{"compound": "BaTa16Ru9", "space_group": "P4/nmm", "method": "DFT (r2SCAN)", "heat of formation [eV atom⁻¹]": -0.28}
{"compound": "Li₂MnC (lithium manganese carbide)", "space_group": "No. 191", "method": "DFT (r2SCAN)", "heat of formation [eV atom⁻¹]": 0.14}
{"compound": "Sm₃Fe₄Ge₁₃ (samarium iron germanide)", "space_group": "No. 223", "system": "NM calculation", "method": "DFT (r2SCAN)", "heat of formation [eV atom⁻¹]": -0.20}
{"compound": "Mn16CoNi3Bi8", "space_group": "P422", "method": "DFT (r2SCAN)", "heat of formation [eV atom⁻¹]": -0.08}
{"compound": "Mg9Si2Te12", "space_group": "P-31m", "method": "r2SCAN+rVV10", "heat of formation [eV atom⁻¹]": -0.76}
{"compound": "Ag3Zn", "space_group": "P-6m2", "method": "DFT (r2SCAN)", "heat of formation [eV atom⁻¹]": 0.00}
{"compound": "ZnBeS2", "space_group": "I-42d", "method": "hybrid DFT (HSE06)", "heat of formation [eV atom⁻¹]": -1.07}
{"compound": "Zn2InAsSe2", "space_group": "Imm2", "method": "r2SCAN+rVV10", "heat of formation [eV atom⁻¹]": -0.63}
{"compound": "Sr₅Bi₂S₈ (strontium bismuth sulfide)", "space_group": "No. 12", "method": "HSE06+D3", "heat of formation [eV atom⁻¹]": -1.76}
{"compound": "nickel dichromate", "space_group": "No. 63", "method": "r2SCAN+U+rVV10", "heat of formation [eV atom⁻¹]": -1.49}
{"compound": "CdPd₂Te₆ (cadmium palladium telluride)", "space_group": "No. 12", "method": "r2SCAN+rVV10", "heat of formation [eV atom⁻¹]": -0.29}
{"compound": "W₂₄N₄₇Br", "space_group": "No. 1", "method": "DFT (r2SCAN)", "heat of formation [eV atom⁻¹]": -0.28}
{"compound": "Zr₂BN", "space_group": "No. 166", "method": "DFT (r2SCAN)", "heat of formation [eV atom⁻¹]": -1.37}
{"compound": "CaGa₂Te₄ (calcium gallium telluride)", "space_group": "No. 166", "method": "HSE06+D3", "heat of formation [eV atom⁻¹]": -0.71}
{"compound": "Na₂Zn₃O₄ (sodium zinc oxide)", "space_group": "No. 15", "method": "DFT (r2SCAN)", "heat of formation [eV atom⁻¹]": -1.56}
{"compound": "Ti₄Ta₄C₇ (titanium tantalum carbide)", "space_group": "No. 160", "system": "NM calculation", "method": "DFT (r2SCAN)", "heat of formation [eV atom⁻¹]": -0.87}
{"compound": "Cr₁₆Bi₂PbAg₄SrO₅₆", "space_group": "No. 79", "method": "DFT (r2SCAN)", "heat of formation [eV atom⁻¹]": -1.63}
{"compound": "Al₄SmC₃N", "space_group": "No. 12", "method": "revTPSS", "heat of formation [eV atom⁻¹]": -0.52}
{"compound": "Al₆GaIn₈AgO₂₄", "space_group": "No. 38", "method": "r2SCANh", "heat of formation [eV atom⁻¹]": -2.26}
{"compound": "Ag4CrSn3Te8", "space_group": "R-3m", "method": "DFT (r2SCAN)", "heat of formation [eV atom⁻¹]": -0.19}
{"compound": "Ba₂ScInTe₅ (barium scandium indium telluride)", "space_group": "No. 36", "method": "r2SCAN+rVV10", "heat of formation [eV atom⁻¹]": -1.48}
{"compound": "Hf₆C₃N₅", "space_group": "No. 164", "method": "DFT (r2SCAN)", "heat of formation [eV atom⁻¹]": -1.36}
{"compound": "V₄Ta₄CrSr₇O₂₄", "space_group": "No. 35", "method": "r2SCAN+U", "heat of formation [eV atom⁻¹]": -3.13}
{"compound": "Ta₂₄Ba₅SiO₆₆", "space_group": "No. 1", "method": "DFT (r2SCAN)", "heat of formation [eV atom⁻¹]": -3.13}